Calculated properties

crystal & case & theory & remark & standard ΔG at 25 °C [kJ/mol] \\
\hline
aqueous conversion of [Hf(C6H4O2)2(OH)(H2O)2]⁻ (pentagonal bipyramidal, singlet, ligand bound by 4 phenolic O) to [Hf(C6H4O2)2(OH)(H2O)]⁻ (octahedral, singlet, ligand bound by 4 phenolic O) & balanced by liquid water; ligand, in any protonation state: catecholate & LC-ωPBE-D3(BJ)/SMD//B3LYP-D4 with no outer waters & not checked against measurements & -5.5 \\
aqueous conversion of [TiCl3(OH)2(H2O)]²⁻ (distorted octahedral, doublet) to [TiCl3(OH)2]²⁻ (trigonal bipyramidal, doublet) & any H2O consumed or released counted as liquid water & r2SCAN-D4/SMD//B3LYP-D4 with no outer waters & not checked against measurements & -8.8 \\
aqueous conversion of [Au(C2H6NO)(H2O)2]²⁺ (square planar, singlet, ligand bound by 1 alcohol O and 1 amine N) to [Au(C2H7NO)(OH)(H2O)2]²⁺ (square planar, singlet, ligand bound by 1 amine N, protonated at alcohol O) & balanced by liquid water; ligand, in any protonation state: ethanolamine & ωB97M-V/SMD//B3LYP-D4 with no outer waters & not checked against measurements & 11.3 \\
aqueous conversion of [TiO(C5H7O2)2(H2O)] (distorted octahedral, singlet, ligand bound by 4 carbonyl O) to [TiO(C5H7O2)2] (square pyramidal, singlet, ligand bound by 4 carbonyl O) & balanced by liquid water; ligand, in any protonation state: acetylacetonate & LC-ωPBE-D3(BJ)/SMD//B3LYP-D4 with no outer waters & not checked against measurements & -6.4 \\
the aqueous conversion of [CuF3(H2O)3] (octahedral, triplet) to [CuF3(H2O)2] (square pyramidal, singlet) & balanced by liquid water & r2SCAN-D4/SMD//B3LYP-D4 with no outer waters & not checked against measurements & 26.4 \\
the aqueous conversion of [Ti(NH3)(OH)4(H2O)] (distorted octahedral, singlet) to [TiO(NH3)(OH)2] (tetrahedral, singlet) & balanced by liquid water & ωB97M-V/SMD//B3LYP-D4 with no outer waters & not checked against measurements & 2.5 \\
the aqueous conversion of [As(C2O4)(OH)2]⁻ (seesaw, singlet, ligand bound by 2 carboxyl O) to [As(C2O4)(OH)2]⁻ (trigonal pyramidal, singlet, ligand bound by 1 carboxyl O) & ligand, in any protonation state: oxalate & ωB97M-V/SMD//B3LYP-D4 with no outer waters & not checked against measurements & 4.2 \\
aqueous conversion of [La(C6H5O2)(H2O)8]²⁺ (tricapped trigonal prismatic, singlet, ligand bound by 1 phenolic O, protonated at phenolic O) to [La(C6H5O2)(H2O)7]²⁺ (square antiprismatic, singlet, ligand bound by 1 phenolic O, protonated at phenolic O) & balanced by liquid water; ligand, in any protonation state: catecholate & r2SCAN-D4/SMD//B3LYP-D4 with no outer waters & not checked against measurements & -3.5 \\
aqueous conversion of [Ga(C3H4N2)3(H2O)3]³⁺ (octahedral, singlet, ligand bound by 3 ring N, protonated at ring N ×3) to [Ga(C3H4N2)3(H2O)2]³⁺ (trigonal bipyramidal, singlet, ligand bound by 3 ring N, protonated at ring N ×3) & balanced by liquid water; ligand, in any protonation state: imidazole & r2SCAN-D4/SMD//B3LYP-D4 with no outer waters & not checked against measurements & 17.7 \\
the aqueous conversion of [La(H2PO4)2(H2O)7]⁺ (tricapped trigonal prismatic, singlet, ligand bound by 2 phosphoryl O, protonated at phosphoryl O ×4) to [La(H2PO4)2(H2O)5]⁺ (dodecahedral, singlet, ligand bound by 3 phosphoryl O, protonated at phosphoryl O ×4) & balanced by liquid water; ligand, in any protonation state: phosphate & ωB97M-V/SMD//B3LYP-D4 with no outer waters & not checked against measurements & -7.0 \\
the aqueous conversion of [AgBr(H2O)3] (tetrahedral, singlet) to [AgBr(H2O)] (linear, singlet) & balanced by liquid water & ωB97M-V/SMD//B3LYP-D4 with 12 explicit outer waters and a learned potential's vibrations & not checked against measurements; unsure by about 10 kJ/mol & 10.0 \\
aqueous conversion of [Y(C5H7O2)(OH)(H2O)5]⁺ (square antiprismatic, singlet, ligand bound by 2 carbonyl O) to [Y(C5H7O2)(OH)(H2O)4]⁺ (pentagonal bipyramidal, singlet, ligand bound by 2 carbonyl O) & balanced by liquid water; ligand, in any protonation state: acetylacetonate & ωB97M-V/SMD//B3LYP-D4 with no outer waters & not checked against measurements & -3.2 \\